DFT results

r²SCAN run on HfSiO4 [I41/amd], P on Si's site (remark: this charge state isn't settled) finished: d_min(P–O), q = -3 = 1.69 Å, phosphorus displacement from the lattice site in the -3 charge state = 0.90 Å